First-principles data

| formula | case | functional | a-axis lattice constant [Å] | average of the 6 shortest interatomic distances from the doping site [Å] | ΔV/V (per-atom volumes) [%] |
|---|---|---|---|---|---|
| pyrochlore Mn2Sc2O7 | substitutional rhenium on the manganese site, 1 in every 8 substituted | HSE | 9.620 | 1.970 | 2.168 |